{"formula": "orthorhombic LaNi4Ir", "sg": "Cmmm", "xc": "DFT-r2SCAN", "average atomic basin volume of lanthanum from Bader analysis [Å^3]": 18.9, "average atomic basin volume of nickel from Bader analysis [Å^3]": 12.4, "average atomic basin volume of iridium from Bader analysis [Å^3]": 19.8}
{"formula": "tetragonal La2Ni4InGe3", "sg": "P-4m2", "xc": "DFT-r2SCAN", "average atomic basin volume of lanthanum from Bader analysis [Å^3]": 20.9, "average atomic basin volume of nickel from Bader analysis [Å^3]": 15.2, "average atomic basin volume of indium from Bader analysis [Å^3]": 19.0, "average atomic basin volume of germanium from Bader analysis [Å^3]": 18.9}
{"formula": "tetragonal Zr2Pd2Ag2InAl", "sg": "P-4m2", "xc": "DFT-r2SCAN", "average atomic basin volume of zirconium from Bader analysis [Å^3]": 14.1, "average atomic basin volume of palladium from Bader analysis [Å^3]": 22.0, "average atomic basin volume of silver from Bader analysis [Å^3]": 20.0, "average atomic basin volume of indium from Bader analysis [Å^3]": 19.1, "average atomic basin volume of aluminum from Bader analysis [Å^3]": 11.5}
{"formula": "monoclinic Ag3Zn7Al2", "sg": "P2/m", "xc": "DFT-r2SCAN", "average atomic basin volume of silver from Bader analysis [Å^3]": 19.1, "average atomic basin volume of zinc from Bader analysis [Å^3]": 15.0, "average atomic basin volume of aluminum from Bader analysis [Å^3]": 14.4}
{"formula": "monoclinic C13H18O3", "sg": "P21", "xc": "r2SCAN+rVV10", "average atomic basin volume of carbon from Bader analysis [Å^3]": 9.1, "average atomic basin volume of hydrogen from Bader analysis [Å^3]": 6.3, "average atomic basin volume of oxygen from Bader analysis [Å^3]": 14.0}
{"formula": "trigonal CdPtPuO6", "sg": "P-31c", "xc": "DFT-r2SCAN", "average atomic basin volume of cadmium from Bader analysis [Å^3]": 14.4, "average atomic basin volume of platinum from Bader analysis [Å^3]": 12.4, "average atomic basin volume of plutonium from Bader analysis [Å^3]": 14.0, "average atomic basin volume of oxygen from Bader analysis [Å^3]": 13.0}
{"formula": "trigonal GaGeSe3", "sg": "P-31m", "xc": "r2SCAN+rVV10", "average atomic basin volume of gallium from Bader analysis [Å^3]": 12.8, "average atomic basin volume of germanium from Bader analysis [Å^3]": 16.4, "average atomic basin volume of selenium from Bader analysis [Å^3]": 29.9}
{"formula": "hexagonal Ni6Ge2Sb", "sg": "P-62m", "xc": "DFT-r2SCAN", "average atomic basin volume of nickel from Bader analysis [Å^3]": 11.6, "average atomic basin volume of germanium from Bader analysis [Å^3]": 13.6, "average atomic basin volume of antimony from Bader analysis [Å^3]": 16.6}